Simulation summary

The reaction H2O(g) → OH* + H* (dissociative adsorption; OH goes to the Al atom and H to the N atom) at two bonded surface atoms (bare Al and bare N) on clean (11-20)-oriented AlN surface (1.07 nm² supercell) was studied in RPBE//r²SCAN+rVV10 (remark: not checked against measurements), where its reactant adsorption energy (negative if bound) equals -1.34 eV and its ΔE$_{rxn}$ from the separated reactants to the product, at the most favourable site found equals -1.65 eV.
Within harmonic transition-state theory on rev-vdW-DF2, decomposition of adsorbed Ti(NH$_{2}$)F to adsorbed TiF and adsorbed NH$_{2}$ on N/Ti-terminated TiN(100) (remark: this method missed its lab check on barriers; the saddle is mainly another motion than the bond's breaking) is found to have a log₁₀ of the forward rate constant k$_{f}$ (s⁻¹) at 200 °C of -6.5, a log₁₀ of the forward rate constant k$_{f}$ (s⁻¹) at 300 °C of -2.9, a log₁₀ of the forward rate constant k$_{f}$ (s⁻¹) at 400 °C of -0.5 and a 300 °C reverse rate constant per site at unit coverages, log10(k/s⁻¹) of 12.6.
Within transition-state theory on optB88-vdW//r²SCAN+rVV10, the reaction Si-H* + Ru(tmm)(CO)3 → Si-Ru(CO)3(tmm·H)* (Ru(tmm)(CO)3 = tricarbonyl(trimethylenemethane)ruthenium) at a full inhibitor layer of butylphosphonic acid (bound by BuPO3H2 + H* → PC4H10O3* + H2; 5.1 per nm²), less one molecule per cell, on H-passivated Si(100)-2×1 with each dimer atom bonded to one H (supercell area 1.18 nm², p$_{gas}$ = 10 Pa) (remark: not checked against measurements; a surface atom is drawn up, over an unknown barrier; from a constrained structure, not a true saddle; other bonds change too; the final products' energy is unknown; with estimated vibrations) is found to have a log₁₀ of the net reaction rate per surface site (s⁻¹) at 150 °C, side reactions ignored of -57.9, a log₁₀ of the net reaction rate per surface site (s⁻¹) at 250 °C, side reactions ignored of -46.7 and a log₁₀ of the net reaction rate per surface site (s⁻¹) at 350 °C, side reactions ignored of -39.0.
the gas-phase dissociative electron attachment e⁻ + Cu(nacnac)(CO) → Cu(CO) + nacnac⁻ (nacnac: N,N'-dimethyl-2,4-pentanediiminato) was studied in PBE0-D3(BJ)//ωB97X-D3(BJ) (remark: not checked against measurements), where its thermodynamic threshold energy at 0 K equals 2.66 eV.
Within r2SCAN, the recoil ejection of Cl from the surface of Cl/Si$_{0.5}$Ge$_{0.5}$(100)-(2×1) at a coverage of 1 Cl per dimer atom (outermost Cl atom with 1 Cl-Ge bond to the surface, recoil along the outward surface normal, 1.22 nm² cell, 0 K) (remark: not checked against measurements) is found to have an energy cost of removing a neutral chlorine atom with all atomic positions fixed of 3.55 eV.
the gas-phase EI fragmentation C$_{5}$F$_{12}$ + e⁻ → [CF$_{3}$CF$_{2}$CFCF$_{2}$CF$_{3}$]⁺ (rearrangement ion) + F + 2e⁻ (parent molecule: perfluoropentane) was studied in B2GP-PLYP-D3(BJ)//ωB97X-D3(BJ) (remark: this method's mean absolute error is over its lab check's limit), where its thermodynamic threshold energy at 0 K equals 14.10 eV.
Within transition-state theory on r²SCAN+rVV10, the reaction Si-O + H2 → Si-H + H-O of one molecule with one Si-O bond in FSG (SiOF) with 7 at.% F (modeled as Si$_{36}$F$_{8}$O$_{68}$) (representative scissile bond of 1.62 Å, attacked Si center 4-fold coordinated by O, departing O 2-fold by Si with a bond angle of 150°) (remark: not checked against measurements; the glass is a bond-switching model; no tunnelling or back reaction) is found to have a pre-exponential factor including the ZPE term at 900 °C (log10 of the value in s⁻¹) of 8.6.
Within scalar-relativistic LDA, an isolated pair of neutral Cd and Sn atoms (lowest electronic state found, head-on collision, by centre-of-mass energy) (remark: not checked against measurements) is found to have a minimum internuclear distance at a collision energy of 1 eV of 2.102 angstrom, a minimum internuclear distance at a collision energy of 3 eV of 1.966 angstrom, a minimum internuclear distance at a collision energy of 10 eV of 1.743 angstrom, a minimum internuclear distance at a collision energy of 30 eV of 1.502 angstrom, a minimum internuclear distance at a collision energy of 100 eV of 1.230 angstrom and a minimum internuclear distance at a collision energy of 300 eV of 0.977 angstrom.
the fragmentation of an isolated TaCl$_{4}$(OH) molecule into TaCl$_{4}$⁻ and OH upon electron attachment was studied in ωB97M-V//ωB97X-D3(BJ) (remark: not checked against measurements; a ground state's spin is unsure), where its thermodynamic threshold energy at 0 K equals 2.36 eV.
P on Hf's site in monoclinic HfO2 (P21/c) (in its lowest form at each charge) was studied in HSE06 (remark: not checked against measurements), where its variation in defect formation energy with Fermi level at the top of the valence band, charge state +1, isotropic volume change of -1.5% equals 64 meV, its variation in defect formation energy with Fermi level at the top of the valence band, charge state +1, isotropic volume change of +1.5% equals -92 meV, its formation energy at -2% (001) biaxial strain relative to the unstrained crystal, charge state +1, Fermi level at the valence band maximum equals -217 meV, its formation energy at +2% (001) biaxial strain relative to the unstrained crystal, charge state +1, Fermi level at the valence band maximum equals -104 meV, its change in defect formation energy at -1% strain under uniaxial stress along [100], charge state +1, Fermi level at the VBM equals 37 meV and its change in defect formation energy at +1% strain under uniaxial stress along [100], charge state +1, Fermi level at the VBM equals -53 meV.
TiCl$_{4}$ over Pt(111) partly covered by a (2×2) O adlayer of one-quarter monolayer in fcc threefold hollows (intact molecule, surface coverage 0.94 nm^-2) was studied in r²SCAN+rVV10 (remark: the program warned about an electronic state; a bond of the surface opens), where its q$_{ads}$ (Bader, net) equals 0.15 e and its Δφ upon adsorption equals 0.24 eV.
The reaction MoCl5 → MoCl4* + Cl* (with one of the surface's O pulled off it and onto the Mo in the product's settled form) on a-Ta$_{2}$O$_{5}$ (4.7 OH/nm²) (supercell area 1.27 nm², p$_{gas}$ = 10 Pa) was studied in transition-state theory on HSE06-D3(BJ)//r²SCAN+rVV10 (remark: r2SCAN+rVV10 missed its lab check on sticking probabilities; a higher saddle may lie on the way; an upper limit; no saddle was found; one patch of a glass that a learned potential made; other bonds change too; the slab has a lower form), where its log10 of the reactive sticking probability at 250 °C equals 0.0.
CH$_{3}$CH$_{2}$CH$_{3}$(ads) → CH$_{3}$CH$_{2}$CH$_{2}$(ads) + H(ads) on Si-terminated NbSi$_{2}$(10-12) was studied in rev-vdW-DF2, where its length of the breaking C-H bond in the transition state equals 1.64 angstrom, its rigid-slab imaginary frequency at the first-order saddle point, given as a positive number equals 771 cm⁻¹, its Q$_{ads}$^TS (Bader, net) equals -0.49 e and its change in forward activation energy on including zero-point energy equals -0.15 eV.
Within HSE06, a-Al$_{2}$O$_{3}$/a-In$_{3}$GaZn$_{2}$O$_{8}$ interface with a nearby oxygen vacancy (z = 0.1 Å into a-In$_{3}$GaZn$_{2}$O$_{8}$ (z = 0 at interface 1), bonding neighbors: 1 Al, 1 Ga, 1 In) (remark: one site in one model) is found to have a total spin magnetisation in charge state +1 of 1 Bohr magnetons, a minimum Al-In distance across the vacancy (q = +1) of 3.01 angstrom and a largest atomic Hirshfeld spin population, on In, charge state +1 of 0.41 Bohr magnetons.
The etch step (*O)2SiF(OH) + H2O(g) → (*O)SiF(OH)2 + *OH (H2O breaking the Si-O back bond) on a-SiO$_{2}$ with 4.1 OH/nm² (initial bond lengths at one Si site: Si–F 1.59 Å, Si–O 1.59, 1.61, 1.63 Å, cell area 1.45 nm²) was studied in ωB97M-V//r²SCAN+rVV10 (remark: r2SCAN+rVV10 missed its lab check on barriers; one patch of a glass that a learned potential made; one site of one small amorphous model; the reference surface relaxed to a lower form; the surface is metastable, as it has a lower form), where its reaction barrier with respect to the adsorbed reactant equals 1.50 eV, its TS energy relative to separated reactants equals 0.73 eV and its reverse barrier equals 0.86 eV.
the appearance of Cl⁺ from gaseous CF$_{2}$ClBr under electron impact (co-products: CF$_{2}$Br + 2 e⁻) was studied in B2GP-PLYP-D3(BJ)//ωB97X-D3(BJ) (remark: this method's mean absolute error is over its lab check's limit), where its thermodynamic threshold energy at 0 K equals 16.20 eV.